Simulation summary

compound	space group	functional	result
LiNpSeS	R3m, #160	DFT-r2SCAN	occupied S 3p band center relative to the valence band maximum -3.51 eV
BaHfSe₂S	P4/mmm, #123	r2SCAN+rVV10	occupied S 3p band center relative to the valence band maximum -2.61 eV
AgAsSe₂	P3m1, #156	r2SCAN+rVV10	occupied Se 4p band center relative to the valence band maximum -3.48 eV
Tl3ZnBr5	I4/mcm	r2SCAN+rVV10	occupied Br 4p band center relative to the valence band maximum -1.81 eV
Rb₂YbI₄	I4/mmm, #139	r2SCAN+rVV10	occupied I 5p band center relative to the valence band maximum -4.20 eV
Ag₂Bi₂S₃Cl₂	P-1, #2	DFT-r2SCAN	occupied S 3p band center relative to the valence band maximum -2.69 eV; number of electrons in occupied 3p states per Cl atom 5.6; occupied Cl 3p band center relative to the valence band maximum -2.68 eV
La4MgTe7	Cm	r2SCAN+rVV10	occupied Te 5p band center relative to the valence band maximum -2.00 eV
BaLaCuTeSeS	Pnma	r2SCAN+rVV10	occupied Cu 3d band center relative to the valence band maximum -1.81 eV; number of electrons in occupied 5s states per Te atom 1.7; occupied Te 5s band center relative to the valence band maximum -10.42 eV; number of electrons in occupied 5p states per Te atom 4.9; occupied Te 5p band center relative to the valence band maximum -2.08 eV; number of electrons in occupied 4p states per Se atom 4.9
copper indium telluride	I-42d, #122	r2SCAN+rVV10	occupied Te 5s band center relative to the valence band maximum -11.73 eV; number of electrons in occupied 5p states per Te atom 4.5; occupied Te 5p band center relative to the valence band maximum -3.29 eV
RbTl2CdCl5	Immm	r2SCAN+rVV10	occupied Cd 4d band center relative to the valence band maximum -7.12 eV; number of electrons in occupied 3p states per Cl atom 5.6; occupied Cl 3p band center relative to the valence band maximum -1.79 eV
Gd2CI2	P-3m1	r2SCAN+rVV10	occupied I 5p band center relative to the valence band maximum -2.60 eV
Tl2HgMnCl6	C2/m	r2SCAN+U+rVV10	occupied Mn 3d band center relative to the valence band maximum -3.19 eV; number of electrons in occupied 3p states per Cl atom 5.6; occupied Cl 3p band center relative to the valence band maximum -2.52 eV
Cs₂CaThS₄	P2/m, #10	r2SCAN+rVV10	occupied S 3p band center relative to the valence band maximum -1.23 eV
Cs₂HgZrSe₄	Fddd, #70	r2SCAN+rVV10	occupied Se 4p band center relative to the valence band maximum -1.25 eV
LiTl₂VCl₅	Cmc2₁, #36	r2SCAN+U+rVV10	occupied Cl 3p band center relative to the valence band maximum -3.53 eV
YCuTe₂	P2/m, #10	r2SCAN+rVV10	occupied Te 5p band center relative to the valence band maximum -3.06 eV
CuInTiS₃	P2₁/m, #11	DFT-r2SCAN	occupied Ti 3d band center relative to the valence band maximum -3.35 eV; number of electrons in occupied 3p states per S atom 4.7; occupied S 3p band center relative to the valence band maximum -3.74 eV
CsNaGe2Cl6	C2/c	r2SCAN+rVV10	occupied Cl 3p band center relative to the valence band maximum -2.21 eV
Tl₃Y₂AcSe₆	C2/m, #12	r2SCAN+rVV10	occupied Ac 5f band center relative to the valence band maximum -2.36 eV; number of electrons in occupied 4p states per Se atom 4.6; occupied Se 4p band center relative to the valence band maximum -2.43 eV
Tl₂Pt₃SnS₆	P-3m1, #164	DFT-r2SCAN	occupied Sn 5s band center relative to the valence band maximum -7.32 eV; number of electrons in occupied 5p states per Sn atom 1.9; number of electrons in occupied 3p states per S atom 4.5; occupied S 3p band center relative to the valence band maximum -3.16 eV
Cs₂AgYbCl₆	Fm-3m, #225	r2SCAN+rVV10	occupied Yb 4f band center relative to the valence band maximum -1.66 eV; number of electrons in occupied 3p states per Cl atom 5.6; occupied Cl 3p band center relative to the valence band maximum -2.23 eV
Cs₂LaBiS₄	P2/m, #10	r2SCAN+rVV10	occupied Bi 6s band center relative to the valence band maximum -9.54 eV; number of electrons in occupied 6p states per Bi atom 2.1; number of electrons in occupied 3p states per S atom 4.9; occupied S 3p band center relative to the valence band maximum -1.42 eV
K₂AgUCl₈	P2/m, #10	r2SCAN+U	occupied U 5f band center relative to the valence band maximum -2.29 eV; number of electrons in occupied 3p states per Cl atom 5.4; occupied Cl 3p band center relative to the valence band maximum -2.62 eV
CsSm₂Ag₃Te₅	Cmcm, #63	r2SCAN+rVV10	occupied Te 5s band center relative to the valence band maximum -11.07 eV; number of electrons in occupied 5p states per Te atom 4.7; occupied Te 5p band center relative to the valence band maximum -2.45 eV